DFT results

At the r²SCAN+rVV10 level, a Fe atom (in CHFeO2; bonded to 2 O, and to 2 O of the surface) of the adsorbed product of the step O-Fe(C5H5)* + HCOOH → O-Fe(O2CH)* + CpH (earlier: FeCp2 binds at O-H and loses Cp as CpH) on α-cristobalite SiO2(101) slab with single (Q3) silanols at a coverage of 4.9 nm⁻² (at a coverage of 0.61/nm²) (remark: the product may have lower forms) shows a shortest bond length Fe-O of 2.02 Å, a longest bond length Fe-O of 2.19 Å, a shortest bond length Fe-O (to the surface) of 1.82 Å, a longest bond length Fe-O (to the surface) of 2.13 Å and a height above the adsorbate-free surface's top heavy atom of 0.8 Å.